Computed values

When a random alloy of CdGe0.375Si0.625As2 (I-42d) is calculated with DFT-HSE06, the calculated gap bowing is 0.16 eV. We ran DFT-r2SCAN on t-hafnium dioxide and found that its energy above hull is 48 meV/atom, its cohesive energy is 7.77 eV/atom, its density is 10.5 g/cm³ and its formation energy with spin-orbit coupling is -3.748 eV/atom. Measurements on HfO2 (monoclinic, P21/c) find a formation enthalpy of -1144.7 kJ/mol (298 K). Measurements on HfO2 (phase not stated) find a cohesive energy of 7.815 eV per atom (heats of formation). Measurements on HfO2 (tetragonal, P42/nmc) find a density of 10 g/cm³. When a Mg interstitial in Mg2HgSe3 (magnesium mercury selenide) (Cc) (in the growth that favours it most) is calculated with r2SCAN+rVV10 with HSE06 band edges (remark: further charges may be stable), the formation energy with Fermi level at valence band top (charge +2) is -1.11 eV. When the (100) facet of Ca-Y-In compound Ca4YIn5 (P4/mmm) (terminated by 4 In (out of 5 In) over Ca4Y) is calculated with DFT-r2SCAN, the work function is 4.04 eV. When the (101) beryllium diphosphide surface (P4_12_12) (terminated by BeP over P, from the bulk band edges) is calculated with DFT-r2SCAN, the electron affinity is 4.27 eV. When a substitutionally disordered alloy of VxTi1−xO2 (x = 0.1) (Pnma) is calculated with r2SCAN+U, the mixing energy is 1.3 meV/atom, the interaction parameter is 0.043 eV per shared site, the net spin moment is 0.03 μB/atom, the density is 3.91 g/cm³ and the volume above Vegard's law is 0.1 %. When Ge on As's site in SbAsSe3 (Pnma) is calculated with r2SCAN+rVV10 with HSE06 band edges, the unpaired electrons (charge 0) is 1 and the unpaired electrons (charge -1) is 0.00. We ran DFT-r2SCAN on a neutral N-site vacancy in ordered Ga0.75Al0.25N (Cm) (site 2a at 0.44 0 0.77, N-rich) and found that its unrelaxed formation energy is 4.37 eV and its change of net moment is 1 μB. When O vacancy in fergusonite LuNbO4 (C2/c) (site 8f at 0.25 0.03 0.79, in the growth that favours it most) is calculated with r2SCAN with HSE06 band edges, the formation energy with Fermi level in mid gap is -0.31 eV. We ran r2SCAN with HSE06 band edges on a La dopant on a Ba site in scheelite-type barium molybdate (remark: further charges may be stable) and found that its zero phonon line (hole capture at charge 0) is 4.24 eV, its relaxation energy (hole capture at charge 0) is 1.07 eV, its mean phonon energy (hole capture at charge 0) is 77 meV, its lower bound on the Huang Rhys factor (hole capture at charge 0) is 13.9, its classical barrier to nonradiative capture (hole capture at charge 0) is 2.34 eV and its emission peak if radiative (hole capture at charge 0) is 3.17 eV. When an Al dopant on a Zn site in ordered Mg0.5Zn0.5Se (Pmn2_1) (in the growth that favours it most) is calculated with r2SCAN+rVV10 with HSE06 band edges, the formation energy with Fermi level at valence band top (charge +1) is -1.82 eV, the formation energy with Fermi level at valence band top (charge 0) is 1.15 eV and the formation energy with Fermi level at valence band top (charge -1) is 4.45 eV. We ran r2SCAN+rVV10 with HSE06 band edges on a Sr dopant on an Ag site in Ag2CdSnSe3S (Cm) (in the growth that favours it most) and found that its formation energy with Fermi level at valence band top (charge +1) is 0.83 eV, its formation energy with Fermi level at valence band top (charge 0) is 1.64 eV and its formation energy with Fermi level at valence band top (charge -1) is 3.20 eV. We ran r2SCAN+rVV10 on SrPb2As2 (R-3m) and found that its layer thickness between outermost nuclei is 6.84 Å, its layer strain when freed is -1.7 %, its layer spacing in the crystal is 9.38 Å and its shortest contact between layers is 3.65 Å. We ran DFT-HSE06 on C8H8CoN4O2S2 (P2_1/c) and found that its calculated layer band gap is 2.61 eV. We ran r2SCAN with HSE06 band edges on Sb on Sn's site in Na3Sn2ClF6 (R-3c) and found that its unpaired electrons (charge +1) is 0.00, its unpaired electrons (charge 0) is 1 and its unpaired electrons (charge -1) is 0.00. When a neutral Ir-site vacancy in Ba3SrIr2O9 (barium strontium iridium oxide) (C2/c) (Ir-rich) is calculated with DFT-r2SCAN, the unrelaxed formation energy is 8.09 eV. We ran DFT-r2SCAN on a neutral Pt-site vacancy in Y3Pt4Ge6 (yttrium platinum germanide) (P2_1/m) (site 2e at 0.65 0.25 0.6, Pt-rich) and found that its formation energy is 2.02 eV. When MgHfN2 (magnesium hafnium nitride) (R-3m) is calculated with DFT-r2SCAN, the formation energy is -1.67 eV per atom. We ran DFT-r2SCAN on paired Ge-on-Zn and Zn-on-Ge antisites in La2Zn6Ge3 (lanthanum zinc germanide) (P-62m) (charge: 0) and found that its energy to exchange two nearby atoms is 0.95 eV. When SnTeS4 (C2/m) is calculated with r2SCAN+rVV10, the layer electron affinity is 5.11 eV, the layer thickness between outermost nuclei is 3.05 Å, the layer spacing in the crystal is 5.96 Å and the shortest contact between layers is 3.65 Å. We ran r2SCAN+rVV10 on the (101) facet of RbPrTe4 (rubidium praseodymium telluride) (P4/nbm) (terminated by Te over Te, from the bulk band edges) (remark: 4f levels left out) and found that its electron affinity is 3.74 eV. When the (110) facet of FeSc2S4 (iron scandium sulfide) (Fd-3m) (terminated by half a layer of ScS2 over FeScS2) is calculated with DFT-r2SCAN, the work function is 4.90 eV. We ran r2SCAN+rVV10 with HSE06 band edges on a N dopant on a Se site in ordered GeTe0.5Se0.5 (Pm) (in the growth that favours it most) and found that its formation energy with Fermi level at valence band top (charge 0) is 1.86 eV and its formation energy with Fermi level at valence band top (charge -1) is 1.86 eV. We ran r2SCAN with HSE06 band edges on a Cd dopant on an Ag site in RbAg3S2 (rubidium silver sulfide) (C2/m) (site 4i at 0.4 0 0.35, in the growth that favours it most) and found that its formation energy with Fermi level in mid gap is 0.38 eV.